DFT results

- the reaction CHCHNH2* → CHCHNH* + H* on Ni/Si-terminated NiSi(010) (axes b < a < c): rev-vdW-DF2 N-H distance in the transition state (breaking bond) 1.54 Å, magnitude of the transition state's imaginary frequency (rigid slab) 786 cm-1, net Bader charge on the adsorbate in the transition state -1.22 e, zero-point correction to the forward barrier -0.21 eV
- the reaction NH2* → NH* + H* on Si/Ti-terminated Ti5Si3(0001): rev-vdW-DF2 (remark: the program warned about an electronic state) N-H distance in the transition state (breaking bond) 1.32 Å, magnitude of the transition state's imaginary frequency (rigid slab) 1175 cm-1, net Bader charge on the adsorbate in the transition state -1.02 e, zero-point correction to the forward barrier -0.16 eV
- the reaction N2H4* → NH2NH* + H* on Mo(110) precovered with 2.3 (EtCp) per nm², 1.75 nm² cell: rev-vdW-DF2 N-H distance in the transition state (breaking bond) 1.28 Å, magnitude of the transition state's imaginary frequency (rigid slab) 1140 cm-1, net Bader charge on the adsorbate in the transition state -0.28 e, zero-point correction to the forward barrier -0.16 eV
- adsorbed NH3 + adsorbed O → adsorbed NH2 + adsorbed OH on Al-terminated NiAl(100): rev-vdW-DF2 N-H distance in the transition state (breaking bond) 1.41 Å, H-O distance in the transition state (forming bond) 1.16 Å, magnitude of the transition state's imaginary frequency (rigid slab) 651 cm-1, net Bader charge on the adsorbate in the transition state -1.74 e, zero-point correction to the forward barrier -0.13 eV